DFT results

When interstitial Mn in Ga7AlAs8 (F-43m) (an ordered alloy) is calculated with DFT-HSE06 (remark: a lower state may be missing; spin-orbit coupling matters here, and is left out; less sure for a partly filled d or f shell; this method missed its lab check), the transition level above valence band (+2/+1) is 1.12 eV and the transition level below conduction band (+2/+1) is 0.36 eV.
We ran transition-state theory on r2SCAN+rVV10 on one NO molecule in SiO2 (amorphous, ordinary density, from bond switching) (at one cell's bottleneck, centred 2.48 Å from the nearest atom of the undisturbed glass, closest contact O to O 2.63 Å) (remark: not checked against measurements; the glass is a bond-switching model; the search can miss sites where the gas takes an electron or reacts; uncertain by an order of magnitude or more; a real film may be far more permeable) and found that its log10 of the permeability in mol/(m s Pa) (that cell's, dilute gas, 25 °C) is -16.1, its log10 of the permeability in mol/(m s Pa) (that cell's, dilute gas, 200 °C) is -15.5, its log10 of the permeability in mol/(m s Pa) (that cell's, dilute gas, 400 °C) is -15.2 and its log10 of the permeability in mol/(m s Pa) (that cell's, dilute gas, 900 °C) is -14.7.
We ran DFT-r2SCAN on hexagonal WC (P-6m2) (WC-type structure, in tension along [2-1-13], other stresses relaxed) and found that its Young's modulus (at small strain) is 739 GPa.
We ran ωB97M-V/SMD//B3LYP-D4 on HF2⁻-driven scission of the Ge–O bond of Ge(GeH3)3–OGeH3, a cluster model of native germanium oxide, in aqueous solution (3 further explicit waters, etchant at 1 mol/L, associative path) (remark: this method missed its lab check) and found that its Gibbs energy of the reactant complex relative to the separated reactants (25 °C) is 23.0 kJ/mol, its Gibbs energy of the intermediate relative to the separated reactants (adduct, 25 °C) is 34.8 kJ/mol, its Gibbs energy of the second transition state relative to the separated reactants (Ge-F forms, Ge-O breaks and H transfer, 25 °C) is 57.0 kJ/mol and its Gibbs energy of the product complex relative to the separated reactants (25 °C) is 12.6 kJ/mol.
We ran DFT-HSE06 on Pt on Ti's site in tetragonal SrTiO3 (I4/mcm) (charge -1, spin 1/2, about C1 symmetry, nucleus: Ti with 6 O at 1.79 to 2.03 Å, 3.93 Å from the atom with the most spin) (remark: hardly checked against measurements for such a metal; some of the distortion may be the host's own) and found that its principal ⁴⁷Ti hyperfine value (smallest in size) is -6.75 MHz, its principal ⁴⁷Ti hyperfine value (middle in size) is -7.20 MHz, its principal ⁴⁷Ti hyperfine value (largest in size) is -12.1 MHz and its core-polarization part of the isotropic ⁴⁷Ti hyperfine coupling is 3.16 MHz.
We ran PBEsol ΔSCF on r2SCAN+rVV10 geometries on a Cl atom (bonded to 3 Cu of the surface; one of 2 alike) of the adsorbed product of the step MoCl4* → MoCl3* + Cl* (earlier: MoCl5 dissociates at its bond to Cl) on clean Cu(111) (coverage 1.14 per nm²) (remark: not checked against measurements; the product may have lower forms) and found that its core-level Cl 2p3/2 binding-energy shift (relative to Cl bonded to H in gaseous HCl, after adding the adsorbate-free surface's work function) is -4.10 eV.
We ran PBEsol on HSE06 geometries on the boron–gallium complex (B_Al–Ga_Al) in wurtzite AlN (charge +1, spin 1/2, about C1 symmetry, nucleus: Al with 4 N at 1.86 to 1.88 Å, 1.88 Å from the atom with the most spin, the lower in isotropic coupling's size of 2 such) (remark: the sign means little, as η is near 1) and found that its quadrupole coupling eQVzz/h of ²⁷Al is 2.95 MHz.
We ran RPBE on Nb-doped Ir Σ5 (310)[001] symmetric tilt grain boundary (fcc) (one solute atom per 0.94 nm²) (remark: only its sign in r2SCAN was checked against measurements) and found that its Rice-Wang change in the work of separation per solute atom (negative if embrittling) (solute at its most stable site on either fracture surface) is 0.03 eV.